{"formula": "Fe2(S2)(SO4)2·22H2O", "sg": "P-1", "xc": "r²SCAN+rVV10", "incompressibility [GPa]": 23}
{"formula": "Mg2Be(CN2)3", "sg": "Pc, #7", "xc": "r²SCAN+rVV10", "incompressibility [GPa]": 107}
{"formula": "Ba2NiThO6", "sg": "Fm-3m, #225", "xc": "DFT-r2SCAN", "incompressibility [GPa]": 149}
{"formula": "Sc2CrMoN4", "sg": "P1, #1", "xc": "DFT-r2SCAN", "incompressibility [GPa]": 238}
{"formula": "Co3Pt2O7", "sg": "P3", "xc": "DFT-r2SCAN", "incompressibility [GPa]": 233}
{"formula": "Co2N", "sg": "Pn-3m", "xc": "DFT-r2SCAN", "incompressibility [GPa]": 133}
{"formula": "AgIn(SeO4)2", "sg": "C2/m, #12", "xc": "DFT-r2SCAN", "incompressibility [GPa]": 40}
{"formula": "TeS5", "sg": "C2, #5", "xc": "r²SCAN+rVV10", "incompressibility [GPa]": 18}
{"formula": "Cu2Mn3Se4", "sg": "Pna21, #33", "xc": "DFT-r2SCAN", "incompressibility [GPa]": 55}
{"formula": "RbSc3In3(NO2)F20", "sg": "Pm, #6", "xc": "DFT-r2SCAN", "incompressibility [GPa]": 45}
{"formula": "Nb2V5MnSiB4", "sg": "Imm2, #44", "case": "no spin", "xc": "DFT-r2SCAN", "incompressibility [GPa]": 229}
{"formula": "TiV2O4", "sg": "Imma, #74", "xc": "r²SCAN+U", "incompressibility [GPa]": 166}